Crystal & Symmetry & Functional & Remark & Alloy formation enthalpy from the P63mc parent compounds InAs and GaAs [meV atom⁻¹] \\
\hline
ordered In$_{0.5}$Ga$_{0.5}$As & P3m1 & r2SCAN & doubtful: the cell and its end members may not have kept one structure & 34.87 \\